The O–C complex (O_{i}–C_{i}) in 4H-carborundum (net spin moment: 1 μB for charge +1, 0 μB for charge 0) was studied in HISS, where its total mass-weighted distortion ΔQ (+1/0) equals 2.07 amu^½ Å and its largest atomic displacement between the +1 and 0 charge states equals 0.41 Å.